Simulation summary

## reaction Ru(CH2CHCHCH2)(PhEt)* + O* → Ru(CH2CHCCH2)(PhEt)* + OH* on Ru(10-15), PhEt: ethylbenzene
optB88-vdW//rev-vdW-DF2 results
remark: this method puts whole depositions too far uphill
energy change of the surface reaction, each species adsorbed on its own: -0.89 eV